SrAgAs [P63/mmc]; HSE06 with spin–orbit coupling; undoped Seebeck coefficient (300 K) -276 μV/K; undoped Seebeck coefficient (600 K) -161 μV/K; undoped Seebeck coefficient (900 K) -89 μV/K
tetragonal La$_2$RhPt$_3$Si$_4$ [P$\bar{4}$m2]; DFT-r2SCAN; shear modulus 62.8 GPa; Young's modulus 165 GPa; Poisson ratio 0.32; universal anisotropy index 0.75
monoclinic SrBiAuTe$_3$ [P2$_1$/m]; r2SCAN+rVV10; field gradient Vzz (Au) -4.95 ×10²¹ V/m²; field gradient's asymmetry (Au) 0.74; quadrupole coupling size (Au) 65.4 MHz; highest NQR line (Au) 35.6 MHz
orthorhombic Fe$_5$Pt [Cmmm]; DFT-r2SCAN; field gradient Vzz (Pt) 3.39 ×10²¹ V/m²; field gradient's asymmetry (Pt) 0.21